First-principles data

Calculations on TaNb3Se8 (P2/m) with LDA yield a DOS within ~0.4 eV of E_F of 0.655 states/eV per atom.
With PBEsol, we obtain for Nb3AsP2 (Cm) (Cm order with 25% unlike pairs) a DOS within ~0.4 eV of E_F of 0.277 states/eV per atom.
With WC, we obtain for intermetallic ZrMn2 (P63/mmc) (on the lattice of TiMn2) a DOS within ~0.4 eV of E_F of 1.247 states/eV per atom.
Calculations on HfNbV2O8 (hafnium niobium vanadium oxide) (C2/m) (spins alternating (110) planes) with LDA (remark: doubtful) yield a DOS within ~0.4 eV of E_F of 0.637 states/eV per atom.
Calculations on BaSr2Ge3O9 (P4/mmm) (+1.5% biaxial strain in the (110) plane) with PBEsol yield a DOS within ~0.4 eV of E_F of 0.184 states/eV per atom, an E(ε) − E(0) of 5.647 meV/atom and a mean in-plane stress σ_∥ (positive = tensile) of 5.550 GPa.
Calculations on Ti2CN (C2/m) (C2/m order) with PBEsol yield a DOS within ~0.4 eV of E_F of 0.311 states/eV per atom.
Calculations on intermetallic NiAuIn2 (P2/m) (+1.5% biaxial strain in the (100) plane, other dimensions held) with PBEsol yield a DOS within ~0.4 eV of E_F of 0.398 states/eV per atom and a mean in-plane stress σ_∥ (positive = tensile) of 3.126 GPa.
Calculations on CrVO4-type ferric phosphate with PBEsol (remark: doubtful: the average over energy may be far from the value at the Fermi level itself, and can even change the other way) yield a DOS within ~0.4 eV of E_F of 0.186 states/eV per atom and a spin polarization around the Fermi energy of -14.32 %.
With PBE, we obtain for WTa3O8 (tungsten tantalum oxide) (Cmmm) (+3% biaxial strain in the (001) plane, other dimensions held) a DOS within ~0.4 eV of E_F of 0.447 states/eV per atom, an E(ε) − E(0) of 37.57 meV/atom and a mean in-plane stress σ_∥ (positive = tensile) of 16.23 GPa.
With WC, we obtain for ordered Fe2As0.5P0.5 (P21/m) (no spin) a DOS within ~0.4 eV of E_F of 1.528 states/eV per atom.
Calculations on Ag3Bi2SbO6 (P-3m1) with r2SCAN yield a DOS within ~0.4 eV of E_F of 0.094 states/eV per atom.
With GFN1-xTB (tight binding), we obtain for ordered NbS0.75Se1.25 (P3m1) (+1.5% biaxial strain in the (0001) plane) (remark: doubtful: the average over energy may be far from the value at the Fermi level itself, and can even change the other way) a DOS within ~0.4 eV of E_F of 1.052 states/eV per atom.
Calculations on Ru5Co (P-3m1) with r2SCAN yield a DOS within ~0.4 eV of E_F of 0.907 states/eV per atom, a spin polarization around the Fermi energy of -8.00 % and a maximum local spin moment of 1.728 μB.
With vdW-DF-cx, we obtain for WMoN2 (C2/m) (+1.6% uniaxial strain along [010]) a DOS within ~0.4 eV of E_F of 0.445 states/eV per atom.
Calculations on intermetallic WFe (Cmmm) (-1% uniaxial strain along [001]) with PBEsol yield a DOS within ~0.4 eV of E_F of 0.857 states/eV per atom, a maximum local spin moment of 1.855 μB, an E(ε) − E(0) of 1.055 meV/atom and a σ (uniaxial, tension positive) of -2.487 GPa.
With PBEsol, we obtain for La4MnFe3Si4 (lanthanum manganese iron silicide) (P-4m2) (+4.5% biaxial strain in the (110) plane, other dimensions held) a DOS within ~0.4 eV of E_F of 0.984 states/eV per atom, a spin polarization around the Fermi energy of -14.48 %, a maximum local spin moment of 1.153 μB, an E(ε) − E(0) of 34.71 meV/atom and a mean in-plane stress σ_∥ (positive = tensile) of 5.721 GPa.
With PBEsol, we obtain for Zr10Ge7 (zirconium germanide) (P-31m) a DOS within ~0.4 eV of E_F of 0.572 states/eV per atom.
With r²SCAN+rVV10, we obtain for Ti2TaNbSi8 (titanium tantalum niobium silicide) (Cm) a DOS within ~0.4 eV of E_F of 0.364 states/eV per atom.
With rev-vdW-DF2, we obtain for ordered Zr1.5Ti0.5N (Pm) (+1.2% biaxial strain in the (010) plane) a DOS within ~0.4 eV of E_F of 0.540 states/eV per atom.
Calculations on W3ReSe8 (tungsten rhenium selenide) (P-6m2) with optB86b-vdW yield a DOS within ~0.4 eV of E_F of 0.254 states/eV per atom and a maximum local spin moment of 0.001 μB.
Calculations on intermetallic HfGa4 (Im-3m) with LDA yield a DOS within ~0.4 eV of E_F of 0.997 states/eV per atom.
Calculations on Ge3Pb5C5Sn3 (P3m1) with LDA yield a DOS within ~0.4 eV of E_F of 0.313 states/eV per atom.
Calculations on HfVO4 (I-4m2) (spins alternating (101) planes) with PBEsol (remark: doubtful) yield a DOS within ~0.4 eV of E_F of 0.420 states/eV per atom.
Calculations on spinel MgTi2O4 (at 5 GPa) with GFN1-xTB (tight binding) yield a DOS within ~0.4 eV of E_F of 0.898 states/eV per atom.